1. oxygen substituting for carbon with added hydrogen close to the interface of SiO₂ with the (0001) and (000-1) faces of 4H-SiC, d = 4.2 Å into 4H-SiC, interface 1: SiO₂/Si-face 4H-SiC(0001): TASK (remark: one site in one model; one charge is only metastable; the same calculation in HSE06 missed its lab check) Et − Ev (+3/+1), 4H-SiC -0.10 eV, Et − Ev (+2/+1), 4H-SiC -1.35 eV